| Compound | Symmetry | Case | Method | Result |
|---|---|---|---|---|
| Sb2CrO2S3 | I4/mmm | - | SevenNet-0 (machine-learned potential) | lowest optical-branch frequency at the BZ center (negative for an imaginary mode) -141.4 1/cm |
| NaGaH4 (sodium gallium hydride) | Cmcm | - | r²SCAN+D3(BJ) | lowest optical-branch frequency at the BZ center (negative for an imaginary mode) 33.70 1/cm; average high-frequency dielectric constant 2.853; long-wavelength index of refraction (isotropic average) 1.689 |
| Ti3Ir | Immm | - | r²SCAN | lowest optical-branch frequency at the BZ center (negative for an imaginary mode) 150.1 1/cm |
| infinite-layer SrCuO2 | P4/mmm | strained +6.75% in shear between [110] and [001] | GGA-PBEsol | lowest optical-branch frequency at the BZ center (negative for an imaginary mode) 132.0 1/cm |
| NbMo2SiC4 | P3m1 | - | r²SCAN | lowest optical-branch frequency at the BZ center (negative for an imaginary mode) 108.5 1/cm |
| hexagonal ZrO | P-62m | +1.6% uniaxial strain along [1-100], other dimensions held | r²SCAN | lowest optical-branch frequency at the BZ center (negative for an imaginary mode) 187.5 1/cm |
| PdRuGe | P63/mmc | - | GGA-PBEsol | lowest optical-branch frequency at the BZ center (negative for an imaginary mode) -42.24 1/cm |
| In4Sb3P | Cm | - | BEEF-vdW | lowest optical-branch frequency at the BZ center (negative for an imaginary mode) 25.50 1/cm |